Computed values

Mo4W5Ta in P4/mmm, (1 1 0) slab, 8.9 Å thick / BEEF-vdW / work function: 4.89 eV
double perovskite MoFeSr2O6 in I4/m, (1 0 0) slab, 8.3 Å thick / DFT (r2SCAN) (remark: doubtful) / work function: 4.03 eV
AlAg7 in I4/mmm, (1 0 0) slab, 6.1 Å thick / DFT (PBEsol) / work function: 4.44 eV
Ga4Sc2La in Immm, (1 0 0) slab, 8.1 Å thick / SG4 / work function: 3.55 eV
FeIr4Zn in P4/mmm, (101) surface, 10.5 Å film / hybrid DFT (HSE06) (remark: not the ground state; doubtful) / work function: 4.85 eV
MgNiSi in P4/nmm, (100) surface, 5.8 Å film / r2SCAN+rVV10 / work function: 4.43 eV
La2AsSe in I41/amd, (0 0 1) slab, 6.1 Å thick / DFT (r2SCAN) (remark: doubtful) / work function: 2.65 eV
Nb3Te2 in I4/mmm, two-dimensional structure, 2 ML / DFT (LDA) / work function: 4.03 eV
ZnAuFe in P4/nmm, (0 0 1) slab, 9.5 Å thick / DFT (r2SCAN) / work function: 4.58 eV
AlCo2W in P4/mmm, (1 1 0) slab, 7.6 Å thick / SOGGA / work function: 4.78 eV
NiCoFeMn in I-4m2, (1 0 0) slab, 3.5 Å thick / HSEsol / work function: 4.35 eV
Sn2FeY6 in P-62m, (10-10) slab, 7.0 Å thick / vdW-DF2 / work function: 2.85 eV
Au6Cu5In in P2/m, (001) surface, 6.6 Å film / hybrid DFT (HSE06) (remark: doubtful: the differences between the cells may be largely numerical noise or rounding) / work function: 4.91 eV
NiBa2O4 in I4/mmm, (0 0 1) slab, 12.9 Å thick / DFT (PBEsol) / work function: 3.09 eV
PtPdGe in P63mc, (10-10) slab, 3.5 Å thick / DFT (PBEsol) (remark: doubtful) / work function: 4.77 eV
WNb, thin (010)-oriented layer, ~11 Å slab cut parallel to {100} of the cubic parent structure, with Mo occupying the outermost W sites / DFT (r2SCAN) / work function: 3.90 eV
ZnCu2Au, thin (100)-oriented layer, around 8 angstroms thick, outermost gold swapped out for palladium / DFT (PBEsol) / work function: 4.66 eV
AgAuSc, thin (110)-oriented layer, around 7 angstroms thick, outermost silver swapped out for cadmium / WC / work function: 4.29 eV
Al2Sc in P6/mmm, (11-20) slab, 13.4 Å thick / hybrid DFT (HSE06) / work function: 4.39 eV
Mo3TaS4Se4, N at the S position (N(S)) (site 2 of 4) in a sheet, sublattice concentration 1/12 / DFT (PBEsol) (remark: doubtful) / work function: 5.41 eV
InAu5Pd6 in Immm, (0 0 1) slab, 18.7 Å thick / r2SCAN+SOC / work function: 5.18 eV
MoTaTe4, two-dimensional structure / DFT (r2SCAN) / work function: 5.04 eV
TiNiCu2, (001) film, about 10 Å thick ({001} on the underlying tetragonal axes), with Co for the outermost Cu / hybrid DFT (HSE06) / work function: 3.57 eV
CuPtSb in Cmce, (001) surface, 6.4 Å film / DFT (r2SCAN) (remark: doubtful) / work function: 4.68 eV